Calculated properties

formula	symmetry	method	remark	net magnetic moment [μB per atom]
Fe₂In₃VO₉	P6₃mc	r²SCAN+U	-	0.0
Cs₁₀Rb₂TiPb₅Sn₃S₄	P1	r²SCAN+rVV10	-	0.0
Zr3Mo2Co2Si2	Amm2	DFT-r2SCAN	-	0.0
Ba₃Mn₂Sc₂Si₂O₅	I4/mmm	DFT-r2SCAN	the magnetic order is undecided	0.5
TaSiN3	C2/m	DFT-r2SCAN	-	0.0
BaC₂	R3̄m	DFT-r2SCAN	-	0.0
half-Heusler FeTiTe	-	DFT-r2SCAN	-	0.0
ZnFeIn₂Ga₂O₇N	P3m1	r²SCAN+U	-	0.0
TmB₁₈C₃	Imm2	DFT-r2SCAN	4f moments left out	0.0
CaIrO₄	P2/c	DFT-r2SCAN	-	0.0
YNiRuIrPdZn	P4/nmm	DFT-r2SCAN	-	0.0
Ag₂AlIO₆	R3	r²SCAN+rVV10	-	0.0
FeIn₂SiSe₆	P2₁	r²SCAN+rVV10	-	0.0
TiW2Mn	F-43m	DFT-r2SCAN	-	0.0
Li15Au	P-6m2	DFT-r2SCAN	-	0.0
Zn2Ti2O5	P-3m1	r²SCAN+U	-	0.0
ZnSbCl₇	C2	r²SCAN+rVV10	-	0.0
MgWN₂	P6₃/mmc	DFT-r2SCAN	-	0.0
Nb3Al2C	P4132	DFT-r2SCAN	-	0.0
ZrTi3Mn6Si2	P3m1	DFT-r2SCAN	the magnetic order is undecided	0.2
Mg₂MnRuN₄	Imma	DFT-r2SCAN	-	0.1
AgPdNbO4	Imm2	DFT-r2SCAN	-	0.0
CuIn₃Te₅	P1	r²SCAN+rVV10	-	0.0
K₂Ba₄Fe₄Sn₃O₁₇	R32	DFT-HSE06	-	0.0